HSE06, as a correction to r2SCAN+rVV10 gives a (001)-oriented Bi3Li2RbS3Te3 surface (C2/m, #12) an ionisation energy (IE) of the most stable crystal face calculated with HSE06 of 2.32 eV and a HSE06 electron affinity of 0.48 eV.
r2SCAN+U predicts that F6LaNi (P-1, #2) has a cell volume per atom of 12 A^3/atom.
GW (G₀W₀@r2SCAN) gives Cd2Zn2PSeSBr (P2221) (start: r²SCAN) a theoretical E_gap of 2.3 eV.
HSE06 gives B2PoF6 (P31) a theoretical E_gap of 2.3 eV.
r²SCAN gives C2Lu2SnTa (P63/mmc, #194) a theoretical E_gap of 0.0 eV.
r2SCAN+U predicts that CuNiO4V (Cmcm, #63) has a bulk modulus K of 147 GPa.
HSE06 gives Ac2AlP3 (Pnma, #62) a theoretical E_gap of 0.4 eV.
r²SCAN predicts that the (20-1) surface of KNa11BiNb3O16 (Cm) (remark: may be polar) has a specific surface energy of 0.5 J/m².
r²SCAN predicts that Hf2N4Th (Cmcm, #63) has a magnetic moment of 0.0 Bohr magnetons per atom.
a learned potential (on structures that it relaxed and DFT didn't) gives Ba3In2O6 (R-3c) (ion: H, by: interstitial, directions: 3) an energy barrier for interstitial hydrogen migration in three dimensions from a machine-learned interatomic potential of 0.56 eV.
r²SCAN predicts that a (001)-oriented Ca7F48LiTe8 surface (I4mm, #107) (remark: may be polar) has a specific surface energy of 0.3 J/m².
GGA-PBEsol predicts that the (101) surface of Ti2RuAl (Pmma) has a specific surface energy of 2.1 J/m².
r²SCAN gives AlAsGeO6 (Pmn21, #31) a bulk modulus K of 206 GPa.
r²SCAN gives a (10-11)-oriented AlC2HfTi2 surface (P63/mmc, #194) a specific surface energy of 2.3 J/m².
the study of doping limits (r2SCAN, against HSE06's band edges) gives Al5LiTe8 (P-42m, #111) a p-type Fermi-level pinning energy above the valence-band maximum of 0.36 eV, an n-type doping limit below the conduction band minimum of 0.49 eV and a minimum of the electron and hole doping limits of 0.36 eV.
r²SCAN predicts that GaS3Sc (C2/c, #15) has a heat of formation of -1.5 eV per atom.